Calculated properties

Crystal	System	Method	Remark	Charge-state transition level (+1/−1) under the CBM [eV]
nitrogen-on-oxygen substitutional defect in InGaZnO4 (amorphous)	oxygen position formerly bound to three zinc atoms at 1.92, 1.95 and 2.22 Å and one indium atom at 2.09 Å	r2SCAN	a learned potential made the glass; not checked against measurements, and a related check on crystals missed; the RPA puts such levels lower in energy; one site in one model	0.58